Computed values

formula	symmetry	case	method	remark	surface energy per unit area [J/m^2]
Ru2GeSi	Fm-3m	(110) surface, 6.3 Å film	PET-OMat-S (machine-learned potential)	-	1.34
LaIrGeN	P4/nmm	(100) surface plane, 8.1 Å thick layer	PBEsol	-	1.36
TaRh₂Ni	I4/mmm	(100) surface plane, 7.7 Å thick layer	AM05	-	2.87
Mg₂RhSi	P6₃/mmc	(10-10) surface plane, 7.2 Å thick layer	r2SCAN+SOC	doubtful: it includes the strain energy of another functional's geometry	1.70
Ba4SiGe	R-3m	(10-10) surface, 9.6 Å film	PBEsol	-	0.40
Sc5Sb4Se	Immm	(100) surface, 8.1 Å film	PBEsol	-	1.12
TiNiAl₂	P4/mmm	(110) surface plane, 10.0 Å thick layer	LDA	doubtful: it includes the strain energy of another functional's geometry	2.02
Y3Rh2Au3	P-62m	(10-10) surface, 18.5 Å film	r2SCAN	-	1.52
Nb₄Sn₃	I4/mmm	(101) surface plane, 3.5 Å thick layer	PBEsol	-	1.83
RbLuO2	P63/mmc	(11-20) surface, 6.8 Å film	MACE-MPA-0 (machine-learned potential)	-	0.81
CaIr₂RhAl₄	R-3m	(10-10) surface plane, 6.1 Å thick layer	HSE06	doubtful: it includes the strain energy of another functional's geometry	1.64
Ta3Zn2N	P4132	(001) surface, 3.5 Å film	GAM	doubtful: it includes the strain energy of another functional's geometry	2.97
H₂MnOCl₂	Pnma	(100) surface plane, 4.4 Å thick layer	HSE06	-	0.17
LaAg4Al2	I4/mmm	(100) surface, 7.0 Å film	PBEsol	-	1.22
Mn₂Fe₃Al₄	P-3m1	(10-10) surface plane, 7.1 Å thick layer	PET-OMat-S (machine-learned potential)	-	1.87
TiPd₅Cu₂	I4/mmm	(100) surface plane, 7.9 Å thick layer	HSE06	doubtful: it includes the strain energy of another functional's geometry	1.60
CoNiAs	F-43m	(110) surface, 3.8 Å film	PET-OMat-S (machine-learned potential)	-	1.31
Sc₃GeTe₂	Fddd	(010) surface plane, 8.5 Å thick layer	LDA	doubtful: it includes the strain energy of another functional's geometry	0.74
gadolinium niobate	P2/c	(010) surface plane, 10.9 Å thick layer	HSE03	doubtful: it includes the strain energy of another functional's geometry	1.28
HfFeGe	I4/mmm	(100) surface plane, 5.6 Å thick layer	PBEsol	-	2.34
Mn2AuC	R-3m	(11-20) surface, 8.6 Å film	HSE06	doubtful: it includes the strain energy of another functional's geometry	1.64
Co2NiAl5	I4mm	(100) surface, 4.0 Å film	r2SCAN+rVV10	-	1.80
Sc₅PdGa₄	P4/mmm	(110) surface plane, 7.0 Å thick layer	HSE06	doubtful: it includes the strain energy of another functional's geometry	1.31
TiNi₂Ga	P4/mmm	(110) surface plane, 4.3 Å thick layer	LDA	doubtful: it includes the strain energy of another functional's geometry	1.78